First-principles data

* ZrTi₃N₄ [Pmmm]: GGA-PBEsol average DOS within approximately ±0.2 eV of the Fermi level 0.386 states/eV per atom
* Sr2AgMg [Amm2]: LDA+U average DOS within approximately ±0.2 eV of the Fermi level 0.708 states/eV per atom, ⟨vF⟩ 4.211 10⁵ m/s